Simulation summary

| compound | space group | case | theory | remark | result |
|---|---|---|---|---|---|
| half-Heusler TiCoSb | F-43m | - | DFT (r2SCAN) | - | ΔH$_f$ -0.66 eV per atom |
| ZnBeS$_2$ | I-42d | - | r2SCAN+rVV10 | - | density ρ 3.45 g/cc; energy relative to the most stable decomposition products 11 meV/atom; atomization energy per atom 4.03 eV per atom |
| Ca$_5$Zr$_3$Nb$_2$C$_4$O$_6$ | R-3m | - | DFT (r2SCAN) | - | density ρ 5.21 g/cc; energy relative to the most stable decomposition products 50 meV/atom; atomization energy per atom 6.62 eV per atom; density of states at the Fermi level 0.16 per eV per atom |
| Sn2As5 | C2/m | - | hybrid DFT (HSE06) | - | calculated lowest direct bandgap 0.59 eV |
| In$_2$AlAsSe$_3$ | P222$_1$ | - | r2SCAN+rVV10 | - | frequency of the lowest Γ-point optical mode 47 cm⁻¹; highest optical phonon frequency for q → 0 including the nonanalytic term 446 cm⁻¹; largest eigenvalue of the static dielectric tensor 11.8 |
| Na$_2$PdH$_4$ | P4/mmm | - | r2SCAN+rVV10 | - | density ρ 2.97 g/cc; energy relative to the most stable decomposition products -8 meV/atom; atomization energy per atom 2.60 eV per atom |
| AlV$_3$O$_6$F$_2$ | Pmmn | - | r2SCAN+U | the magnetic order is undecided | net magnetization 0.33 μ_B/atom |
| CdZnSb$_2$ | P2$_1$/c | temperature: 300 | derived from AMSET without the carriers' screening of phonons (r2SCAN's bands fitted to HSE06's, with spin-orbit coupling), and from the phonons' Boltzmann equation (r2SCAN) | - | ZT_max (p-type, T = 600 K, κ$_{ph}$ scaled from 300 K) 1.16 |
| GeSeS | P2$_1$/c | - | r2SCAN with the gap of HSE06, with independent particles | - | imaginary part of the film's refractive index at 193 nm 1.67; index of refraction of the film at 193 nm 2.50 |
| ZrVO3 | R3c | - | r2SCAN+U with independent particles and r2SCAN+U's gap, at long wavelengths | - | IPA birefringence Δn(0) in the static limit 0.062; n(0) (IPA) 2.41 |
| Eu$_2$Cu$_9$In$_8$ | R-3m | - | r2SCAN, quasi-harmonic to first order | - | average linear CTE at room temperature (r2SCAN) 20.2 ×10⁻⁶ K⁻¹; r2SCAN-calculated mean Grüneisen constant at room temperature 2.25; α$_V$ B$_T$ (300 K, r²SCAN) 5.06 MPa/K |
| Cu$_2$In$_2$Te$_3$S | C2 | (001) slab | r2SCAN+rVV10 | - | specific surface energy 0.57 J/m² |